At the r2SCAN+rVV10 level, a wurtzite Al0.67Sc0.33N(0001) thin-film capacitor with its top and bottom Pt(111) electrodes shorted together (8 cation planes thick, ordered alloy with zigzag chains of the rarer cation, fcc Pt strained to fit the film, abrupt single-domain model, polarized from bottom to top, with one N vacancy in the layer of cation plane 6 from the bottom, one per 55 Å², neutral cell) (remark: not checked against measurements) shows a d(vacancy–nearest Sc) after relaxation of 2.09 Å and a d(vacancy–nearest Al) after relaxation of 1.94 Å.